Simulation summary

Q: What does TASK give for interstitial H near the interface of amorphous HfO2 on monolayer WS2 (0.4 Å into the monolayer WS2 from interface 2, bonded to 1 O at charge +1, bonded to 1 Hf at charge -1) (remark: one site in one model; one charge is only metastable; the same calculation in HSE06 missed its lab check)?
A: The transition level above valence band of monolayer WS2 (+1/0) is 4.05 eV and the transition level above valence band of monolayer WS2 (+1/-1) is 2.60 eV.